CuAu-I ordered In0.5Ga0.5As in P-4m2, Li hopping between interstitial positions, an ordered alloy, path: the lowest for long-range travel within one plane, charge +1 | PBEsol (remark: a rival form or path lies close; not checked against measurements) | ΔV_m (> 0 if the migration barrier rises under compression) 2.2 Å³ | strain derivative of the migration barrier for biaxial strain in the (001) plane (tensile positive) -10 meV/% | smallest (signed) strain coefficient of the migration barrier over all orientations, uniaxial tension along tetragonal [100] -7 meV/% | highest slope of migration energy versus tensile strain among orientations, uniaxial stress along [100] (tetragonal axes) -2 meV/%
Rh(C2H4)(a) → Rh(a) + C2H4(a) on the (211) face of rhodium | harmonic transition-state theory on r2SCAN+rVV10//rev-vdW-DF2 (remark: the same calculation in rev-vdW-DF2 missed its lab check on barriers; the saddle is mainly another motion than the bond's breaking; the slab's lower magnetic state isn't used) | log10 of the forward rate coefficient in s⁻¹ at 200 °C 7.6 | log10 of the forward rate coefficient in s⁻¹ at 300 °C 8.5 | log10 of the forward rate coefficient in s⁻¹ at 400 °C 9.0 | log10 of the reverse rate constant in s⁻¹ at 300 °C, per site at unit coverages 8.0
dehydrated a-SiO2 (1.4 free OH nm⁻², strained and exposed Si), tricarbonyl(trimethylenemethane)ruthenium adsorbed on a full inhibitor layer of aniline (bound by aniline → C6H6N* + H*; 1.4 per nm²), 1.45 nm² periodic slab model | r2SCAN+rVV10 (remark: one patch of a glass that a learned potential made; the slab has a lower form) | shortest distance from the molecule's O to an inhibitor's H 2.19 angstrom | height of the precursor Ru atom above the topmost heavy atom of the undisturbed layer 1.1 angstrom | net charge of the adsorbed molecule by Bader charge analysis 0.00 e
bare TiSi2(001) in the C54 phase, full inhibitor layer of butylphosphonic acid (bound by BuPO3H2 → PC4H10O3* + H*), in-plane cell area 1.57 nm², areal density of 3.8 molecules/nm² | r2SCAN+rVV10 (remark: sensitive to the site; the slab has a lower form) | largest opening diameter after removal of the most weakly bound molecule 1.3 angstrom